Computed values

hexagonal Bi<sub>2</sub>Si<sub>3</sub>O<sub>9</sub> in #176, +1.5% biaxial strain parallel to (10-10), zero out-of-plane strain / GGA-PBEsol / average electron effective mass: 0.79 m_e
SbAsSe4 in P-1 / r2SCAN+D3(BJ) / average electron effective mass: 0.37 m_e
trigonal Zr<sub>2</sub>SnS<sub>6</sub> in #164, -3.6% biaxial strain parallel to (0001), zero out-of-plane strain / r2SCAN+D3(BJ) / average electron effective mass: 0.48 m_e
Pb3Zn2S2Te3 in Cm / GGA-PBEsol (remark: doubtful) / average electron effective mass: 0.24 m_e
cubic KBaHgBi in #216 / optB88-vdW / average electron effective mass: 0.17 m_e
CO<sub>2</sub> phase III, under 6 GPa / r2SCAN+rVV10 / average electron effective mass: 1.12 m_e
tetragonal MgSb<sub>2</sub>O<sub>6</sub> in #113 / HLE17 / average electron effective mass: 0.24 m_e
triclinic C<sub>14</sub>H<sub>18</sub>Br<sub>2</sub>At<sub>2</sub>N<sub>2</sub> in #2 / LDA (remark: doubtful) / average electron effective mass: 3.76 m_e
Zr4SnS10 in C2/m / r2SCAN+D3(BJ) / average electron effective mass: 0.65 m_e
monoclinic C<sub>2</sub>H<sub>5</sub>N<sub>3</sub>S<sub>3</sub> in #9 / r2SCAN+D3(BJ) / average electron effective mass: 4.71 m_e
α-rhombohedral B, +0.8% biaxial strain parallel to (11-20) / GLLB-SC / average electron effective mass: 0.60 m_e; vs lab value: unstrained B (β-rhombohedral, R-3m): electron mass 4.5 m_e
KClF6 in R-3m, +0.8% biaxial strain in the (11-20) plane / SCAN (remark: doubtful) / average electron effective mass: 2.01 m_e
monoclinic C<sub>2</sub>H<sub>5</sub>N<sub>3</sub>O<sub>3</sub> in #9 / r2SCAN+rVV10 / average electron effective mass: 2.20 m_e
trigonal TiW<sub>2</sub>O<sub>8</sub> in #164 / N12 / average electron effective mass: 0.93 m_e
CsS3Cl in R3m / GGA-PBEsol (remark: doubtful) / average electron effective mass: 4.73 m_e
rhombohedral MgPb<sub>3</sub>S<sub>2</sub>Se<sub>2</sub> in #166 / HSE / average electron effective mass: 0.26 m_e
HfO2 in P42/nmc, +1.6% uniaxial strain along [110], other dimensions held / HSE / average electron effective mass: 0.75 m_e
InBO3 in R-3c, on the lattice of FeBO3 / r²SCAN / average electron effective mass: 0.52 m_e
monoclinic Ca<sub>5</sub>P<sub>8</sub> in #12, +1% biaxial strain parallel to (001) / GGA-PBEsol / average electron effective mass: 0.48 m_e
triclinic C<sub>7</sub>H<sub>7</sub>IN<sub>2</sub>S in #2, under 2 GPa / SCAN+rVV10 / average electron effective mass: 2.36 m_e
orthorhombic C<sub>26</sub>H<sub>18</sub>N<sub>4</sub>Ni in #36, under 4.5 GPa / TM / average electron effective mass: 2.04 m_e
tetragonal Na<sub>2</sub>MgSiS<sub>4</sub> in #121, fixed Na<sub>2</sub>MgGeS<sub>4</sub> cell / HSE / average electron effective mass: 0.28 m_e
rhombohedral ordered PbS<sub>0.25</sub>Te<sub>0.75</sub> in #166, +3% biaxial strain parallel to (0001), zero out-of-plane strain / r²SCAN / average electron effective mass: 0.47 m_e
CdZrF6 in P-31c / GGA-PBEsol / average electron effective mass: 0.66 m_e